First-principles data

## As2Si3O9 [P6_3/m], two-dimensional (2D) nanosheet, 1 layer
DFT (LDA) results
electron effective mass m*: 8.70 m0

## Ga5P2As3 [Imm2]
PBEsol+D3 results
electron effective mass m*: 0.06 m0

## GeSb2Se4 [R3m]
rev-vdW-DF2 results
remark: doubtful: the gap is so narrow that the bands may be inverted
electron effective mass m*: 0.15 m0

## Th2Se3S3 [Pm]
r2SCAN+D3(BJ) results
electron effective mass m*: 0.58 m0

## FePCl [Pmn2_1]
DFT-PBE results
remark: doubtful
electron effective mass m*: 1.57 m0

## I3ClF12 [Cm]
DFT (LDA) results
remark: doubtful
electron effective mass m*: 3.43 m0

## Hf2ZrSnO8 [Pm]
DFT-PBEsol results
electron effective mass m*: 0.44 m0

## HgMgSe2 [P-4m2]
PBEsol+D3(BJ) results
electron effective mass m*: 0.09 m0

## GaLaTe3 [P3m1]
DFT (LDA) results
electron effective mass m*: 1.03 m0

## La2K2Si3CO12 [Pm]
DFT-PBEsol results
electron effective mass m*: 0.70 m0

## NbTaNa2O6 [P4/m]
DFT-PBE results
remark: doubtful
electron effective mass m*: 0.44 m0

## As4S3Se3 [Cm], two-dimensional (2D) nanosheet, 1 layer
PBE+D4 results
electron effective mass m*: 0.15 m0

## InScYN3 [Imm2]
rVV10 results
electron effective mass m*: 0.41 m0

## In2GaP2As [Cm]
LAK results
electron effective mass m*: 0.10 m0

## Al2ScN3 [Cc]
DFT-PBE results
electron effective mass m*: 0.89 m0

## In3Se2S [Cm]
PBE+D3(BJ) results
electron effective mass m*: 0.09 m0

## HgCdMg6F16 [C2/m]
DFT-r2SCAN results
electron effective mass m*: 1.02 m0

## P2S3 [C2/m]
r2SCAN+D4 results
remark: doubtful: the gap is so narrow that the bands may be inverted
electron effective mass m*: 0.35 m0

## Mg2TeSe [R-3m]
DFT-PBEsol results
electron effective mass m*: 0.24 m0

## ScBiSb2Se2Te4 [Pm]
TASK results
electron effective mass m*: 0.47 m0

## Sb2S3 [R-3m]
r2SCAN+D4 results
electron effective mass m*: 0.22 m0

## WTiAgNaO6 [R3]
DFT-PBE results
electron effective mass m*: 1.22 m0

## Lu2GeSiO7 [Cm]
DFT-PBE results
electron effective mass m*: 0.44 m0

## PtZnO2 [P4/nmm], sheet, 1 layer
DFT-PBE results
electron effective mass m*: 0.16 m0